[r2SCAN meta-GGA] Sc₂AlGe [P2₁/m, monoclinic]: number of electrons in occupied 4p states per Ge atom = 3.3, centroid of the occupied Ge 4p PDOS (EF = 0) = -2.83 eV
[r²SCAN+rVV10] K2LaPaSe4 [P2/m]: number of electrons in occupied 3p states per K atom = 6.0, centroid of the occupied K 3p PDOS (EF = 0) = -15.36 eV, number of electrons in occupied 5d states per La atom = 1.8, number of electrons in occupied 4f states per La atom = 0.2, centroid of the occupied La 4f PDOS (EF = 0) = -3.14 eV, number of electrons in occupied 6d states per Pa atom = 2.3
[r2SCAN meta-GGA] Ti₃GaC₂ [P6₃/mmc, hexagonal]: number of electrons in occupied 2p states per C atom = 3.4, centroid of the occupied C 2p PDOS (EF = 0) = -3.31 eV
[r²SCAN+rVV10] Sr₂Sb₂Se₅ [Ima2, orthorhombic]: number of electrons in occupied 5s states per Sb atom = 1.8, occupied Sb 5s band centre relative to the VBM = -9.10 eV, number of electrons in occupied 5p states per Sb atom = 2.6, number of electrons in occupied 4p states per Se atom = 4.9, occupied Se 4p band centre relative to the VBM = -2.72 eV
[r2SCAN meta-GGA] BaAg₂CrS₄ [I222, orthorhombic]: number of electrons in occupied 4d states per Ag atom = 9.8, occupied Ag 4d band centre relative to the VBM = -4.35 eV, number of electrons in occupied 5p states per Ba atom = 6.0, occupied Ba 5p band centre relative to the VBM = -13.38 eV, number of electrons in occupied 3d states per Cr atom = 4.7, occupied Cr 3d band centre relative to the VBM = -3.35 eV
[r2SCAN meta-GGA] Y4InGa12 [Im-3m]: number of electrons in occupied 4s states per Ga atom = 1.1, centroid of the occupied Ga 4s PDOS (EF = 0) = -6.36 eV, number of electrons in occupied 4p states per Ga atom = 2.1, centroid of the occupied Ga 4p PDOS (EF = 0) = -3.62 eV
[r2SCAN meta-GGA] HfZrV4 [F222]: number of electrons in occupied 5d states per Hf atom = 3.1, centroid of the occupied Hf 5d PDOS (EF = 0) = -1.35 eV, number of electrons in occupied 4d states per Zr atom = 3.2, centroid of the occupied Zr 4d PDOS (EF = 0) = -1.35 eV, number of electrons in occupied 3d states per V atom = 3.9, centroid of the occupied V 3d PDOS (EF = 0) = -1.28 eV
[r2SCAN meta-GGA] CoNiRhPt [I4̄m2, tetragonal]: number of electrons in occupied 3d states per Co atom = 7.5, centroid of the occupied Co 3d PDOS (EF = 0) = -3.13 eV, number of electrons in occupied 3d states per Ni atom = 8.7, centroid of the occupied Ni 3d PDOS (EF = 0) = -2.09 eV, number of electrons in occupied 4d states per Rh atom = 8.3, centroid of the occupied Rh 4d PDOS (EF = 0) = -2.87 eV
[r2SCAN meta-GGA] SrPd₃Ge [Imma, orthorhombic]: number of electrons in occupied 4d states per Pd atom = 9.4, centroid of the occupied Pd 4d PDOS (EF = 0) = -2.94 eV, number of electrons in occupied 4s states per Ge atom = 1.4, centroid of the occupied Ge 4s PDOS (EF = 0) = -9.29 eV, number of electrons in occupied 4p states per Ge atom = 3.0, centroid of the occupied Ge 4p PDOS (EF = 0) = -3.29 eV
[r²SCAN+U] K₂PuNb₃O₁₂ [R3̄m, rhombohedral]: number of electrons in occupied 3p states per K atom = 6.0, occupied K 3p band centre relative to the VBM = -12.29 eV, number of electrons in occupied 6d states per Pu atom = 1.6, occupied Pu 6d band centre relative to the VBM = -3.52 eV, number of electrons in occupied 5f states per Pu atom = 4.7, occupied Pu 5f band centre relative to the VBM = -2.14 eV
[r²SCAN+rVV10] Cs₄Y₃UTe₈ [R3̄m, rhombohedral]: number of electrons in occupied 5s states per Te atom = 1.7, occupied Te 5s band centre relative to the VBM = -11.34 eV, number of electrons in occupied 5p states per Te atom = 4.8, occupied Te 5p band centre relative to the VBM = -2.80 eV
[r2SCAN meta-GGA] Sc₃NiB₇ [Cmcm, orthorhombic]: number of electrons in occupied 3d states per Sc atom = 1.9, centroid of the occupied Sc 3d PDOS (EF = 0) = -2.73 eV, number of electrons in occupied 3d states per Ni atom = 8.6, centroid of the occupied Ni 3d PDOS (EF = 0) = -3.25 eV, number of electrons in occupied 2p states per B atom = 2.6, centroid of the occupied B 2p PDOS (EF = 0) = -4.43 eV
[r2SCAN meta-GGA] Sc₁₂Cu₅Bi [Immm, orthorhombic]: number of electrons in occupied 3d states per Sc atom = 1.9, centroid of the occupied Sc 3d PDOS (EF = 0) = -1.35 eV, number of electrons in occupied 3d states per Cu atom = 9.6, centroid of the occupied Cu 3d PDOS (EF = 0) = -3.63 eV, number of electrons in occupied 6s states per Bi atom = 1.7, centroid of the occupied Bi 6s PDOS (EF = 0) = -11.80 eV
[r2SCAN meta-GGA] YCuOTe [P4/nmm, tetragonal]: number of electrons in occupied 4d states per Y atom = 1.4, occupied Y 4d band centre relative to the VBM = -4.78 eV, number of electrons in occupied 3d states per Cu atom = 9.9, occupied Cu 3d band centre relative to the VBM = -2.52 eV, number of electrons in occupied 2p states per O atom = 4.9, occupied O 2p band centre relative to the VBM = -4.66 eV
[r²SCAN+rVV10] C12H14ClN3 [P-1]: number of electrons in occupied 3p states per Cl atom = 5.1, occupied Cl 3p band centre relative to the VBM = -4.34 eV
[r2SCAN meta-GGA] Zr₃PdPt₂In₂Al [Amm2, orthorhombic]: number of electrons in occupied 4d states per Zr atom = 2.9, centroid of the occupied Zr 4d PDOS (EF = 0) = -2.71 eV, number of electrons in occupied 4d states per Pd atom = 9.2, centroid of the occupied Pd 4d PDOS (EF = 0) = -4.18 eV, number of electrons in occupied 5d states per Pt atom = 8.9, centroid of the occupied Pt 5d PDOS (EF = 0) = -4.21 eV
[r2SCAN meta-GGA] Ca2Pt2In [C2/c]: number of electrons in occupied 5d states per Pt atom = 9.3, centroid of the occupied Pt 5d PDOS (EF = 0) = -3.15 eV, number of electrons in occupied 5s states per In atom = 1.5, centroid of the occupied In 5s PDOS (EF = 0) = -5.78 eV, number of electrons in occupied 5p states per In atom = 2.6, centroid of the occupied In 5p PDOS (EF = 0) = -2.63 eV
[r2SCAN meta-GGA] Sc₂Ir₅B₂P [P4/mbm, tetragonal]: number of electrons in occupied 3d states per Sc atom = 1.8, centroid of the occupied Sc 3d PDOS (EF = 0) = -3.53 eV, number of electrons in occupied 5d states per Ir atom = 7.9, centroid of the occupied Ir 5d PDOS (EF = 0) = -3.94 eV, number of electrons in occupied 2p states per B atom = 2.6, centroid of the occupied B 2p PDOS (EF = 0) = -5.51 eV
[r2SCAN meta-GGA] SrPd₆Ag₆ [Immm, orthorhombic]: number of electrons in occupied 4d states per Pd atom = 9.5, centroid of the occupied Pd 4d PDOS (EF = 0) = -2.34 eV, number of electrons in occupied 4d states per Ag atom = 9.9, centroid of the occupied Ag 4d PDOS (EF = 0) = -4.45 eV
[r2SCAN meta-GGA] NbFeCoIn [F-43m]: number of electrons in occupied 4d states per Nb atom = 4.4, centroid of the occupied Nb 4d PDOS (EF = 0) = -2.67 eV, number of electrons in occupied 3d states per Fe atom = 6.8, centroid of the occupied Fe 3d PDOS (EF = 0) = -2.15 eV, number of electrons in occupied 3d states per Co atom = 7.8, centroid of the occupied Co 3d PDOS (EF = 0) = -2.54 eV
[r2SCAN meta-GGA] ordered TiGe₀.₅Si₁.₅ [Pmmn, orthorhombic]: number of electrons in occupied 3d states per Ti atom = 3.2, centroid of the occupied Ti 3d PDOS (EF = 0) = -2.47 eV, number of electrons in occupied 4s states per Ge atom = 1.4, centroid of the occupied Ge 4s PDOS (EF = 0) = -9.55 eV, number of electrons in occupied 4p states per Ge atom = 2.9, centroid of the occupied Ge 4p PDOS (EF = 0) = -4.36 eV
[r²SCAN+U] BiMn2O2(AsO4) [Pnma]: number of electrons in occupied 4s states per As atom = 0.5, occupied As 4s band centre relative to the VBM = -10.08 eV, number of electrons in occupied 4p states per As atom = 1.2, occupied As 4p band centre relative to the VBM = -6.41 eV, number of electrons in occupied 2p states per O atom = 5.1, occupied O 2p band centre relative to the VBM = -3.99 eV
[r²SCAN+rVV10] K₂PbSnSb₂ [P3m1, trigonal]: number of electrons in occupied 5p states per Sb atom = 3.7, occupied Sb 5p band centre relative to the VBM = -2.44 eV
[r²SCAN+rVV10] C₁₂H₁₄AgF₆N₆Sb [C2/c, monoclinic]: number of electrons in occupied 2p states per C atom = 2.6, occupied C 2p band centre relative to the VBM = -5.93 eV, number of electrons in occupied 2p states per N atom = 3.3, occupied N 2p band centre relative to the VBM = -4.92 eV, number of electrons in occupied 1s states per H atom = 0.7, occupied H 1s band centre relative to the VBM = -6.19 eV
[r2SCAN meta-GGA] ScRuAl [I4mm, tetragonal]: number of electrons in occupied 3d states per Sc atom = 1.8, centroid of the occupied Sc 3d PDOS (EF = 0) = -2.25 eV, number of electrons in occupied 4d states per Ru atom = 7.6, centroid of the occupied Ru 4d PDOS (EF = 0) = -2.51 eV, number of electrons in occupied 3p states per Al atom = 2.2, centroid of the occupied Al 3p PDOS (EF = 0) = -3.15 eV
[r2SCAN meta-GGA] NaLi₅F₆ [C2/m, monoclinic]: number of electrons in occupied 2p states per F atom = 5.8, occupied F 2p band centre relative to the VBM = -1.04 eV
[r²SCAN+U] betaII-Li₂FeSiO₄: number of electrons in occupied 3d states per Fe atom = 6.2, occupied Fe 3d band centre relative to the VBM = -3.29 eV, number of electrons in occupied 3p states per Si atom = 0.9, occupied Si 3p band centre relative to the VBM = -5.62 eV, number of electrons in occupied 2p states per O atom = 5.3, occupied O 2p band centre relative to the VBM = -4.04 eV
[r2SCAN meta-GGA] MoMn₅ [F4̄3m, cubic]: number of electrons in occupied 4d states per Mo atom = 5.5, centroid of the occupied Mo 4d PDOS (EF = 0) = -2.41 eV, number of electrons in occupied 3d states per Mn atom = 5.8, centroid of the occupied Mn 3d PDOS (EF = 0) = -2.55 eV
[r²SCAN+rVV10] Ag₂ReCl₆ [R3̄, rhombohedral]: number of electrons in occupied 4d states per Ag atom = 9.9, occupied Ag 4d band centre relative to the VBM = -2.16 eV, number of electrons in occupied 5d states per Re atom = 5.0, occupied Re 5d band centre relative to the VBM = -3.25 eV, number of electrons in occupied 3p states per Cl atom = 5.4, occupied Cl 3p band centre relative to the VBM = -3.35 eV
[r²SCAN+rVV10] (C₁₂H₁₀O₄N₂)Cl₂ [C2, monoclinic]: number of electrons in occupied 2p states per N atom = 3.4, occupied N 2p band centre relative to the VBM = -6.58 eV, number of electrons in occupied 3p states per Cl atom = 5.7, occupied Cl 3p band centre relative to the VBM = -0.42 eV
[r2SCAN meta-GGA] CuSn₄ [P4/mmm, tetragonal]: number of electrons in occupied 3d states per Cu atom = 9.7, centroid of the occupied Cu 3d PDOS (EF = 0) = -3.67 eV, number of electrons in occupied 5s states per Sn atom = 1.5, centroid of the occupied Sn 5s PDOS (EF = 0) = -7.14 eV, number of electrons in occupied 5p states per Sn atom = 2.5, centroid of the occupied Sn 5p PDOS (EF = 0) = -3.35 eV
[r2SCAN meta-GGA] NiPtGa [P6₃/mmc, hexagonal]: number of electrons in occupied 4p states per Ga atom = 2.4, centroid of the occupied Ga 4p PDOS (EF = 0) = -4.41 eV